- V_O–H pair near the monoclinic HfO2(001)/amorphous SiO2 heterointerface, 2.5 Å from interface 1, on the monoclinic HfO2 side: DFT-r2SCAN (remark: one site in one model; a metastable level in HSE06; includes a wider rearrangement of the stack; the same calculation in HSE06 missed its lab check) height of the 0/-1 charge-state transition level above the valence band maximum of monoclinic HfO2 3.71 eV